We ran r²SCAN on an iron-on-platinum substitution (next to 2 In and 10 Pt) in Pt$_{5}$In [P-62m] (1 out of 30) and found that its substitution energy is -0.6 eV. When ScInAlN$_{3}$ [C2/c] is calculated with TPSS, the calculated smallest direct gap is 1.956 eV. We ran vdW-DF2 on a neutral Sb-on-As antisite in In2Al2AsSb3 [P1] (32-atom cell, from the pure elements) (remark: doubtful: it includes the strain energy of another functional's geometry) and found that its formation energy is 0.7 eV. When Mg$_{3}$Lu$_{2}$ScN$_{3}$O$_{3}$ [C2/m] is calculated with GGA-PBEsol (remark: doubtful), the static dielectric constant is 39. When a neutral vacant selenium site in a sheet of Mg$_{2}$SeI$_{2}$ (cell size N$_{atoms}$ = 35) is calculated with HSE12s, the calculated gap between filled and empty levels is 1.724 eV. We ran rev-vdW-DF2 on TaNbC2 [P-3m1] (remark: doubtful) and found that its density of states within about 0.4 eV of the Fermi level is 0.396 states/eV per atom. When the (110) surface of BaHfWN$_{4}$ [P2$_{1}$/m] (7.9 Å slab) is calculated with HSE, the surface energy is 0.8 J/m2. We ran HISS on the (100) surface of Au$_{3}$SnSb$_{2}$ [I4/mmm] (4.0 Å slab) (remark: doubtful: it includes the strain energy of another functional's geometry) and found that its surface energy is 0.5 J/m2.